Computed values

## VO (P63/mmc)
HSE results
calculated energy band gap: 3.29 eV

## Li2MnSiO4(O2) (P2_1/m)
HSE results
calculated energy band gap: 2.65 eV